Simulation summary

With MACE-MPA-0 (machine-learned potential), we obtain for ordered AgIn0.5Al0.5OSe [P1] a volume of 21.1 Å³ per atom.